Within r²SCAN, La_Ca[0] in tetragonal CaLa4Te5 in No. 139 (calculated in a cell of 50 atoms) is found to have an average outward displacement of the defect's nearest neighbors of 0.055 angstrom and a displacement d_max of the most displaced host atom of 0.062 angstrom.

Within r²SCAN, V_Ga[0] (5-fold site) in tetragonal Y2AgCu4Ga3 in No. 115 (calculated in a cell of 30 atoms) is found to have an average outward displacement of the defect's nearest neighbors of -0.560 angstrom and a displacement d_max of the most displaced host atom of 1.770 angstrom.

Within r²SCAN, Cd_Pb[0] in monoclinic PbCdSn2Te4 in No. 10 (calculated in a cell of 32 atoms) is found to have an average outward displacement of the defect's nearest neighbors of -0.107 angstrom and a displacement d_max of the most displaced host atom of 0.113 angstrom.

Within r²SCAN, a neutral Ir vacancy (site 1 of 2) in Ir3B2 in Fdd2 (30-atom cell) is found to have an average outward displacement of the defect's nearest neighbors of -0.025 angstrom and a displacement d_max of the most displaced host atom of 0.099 angstrom.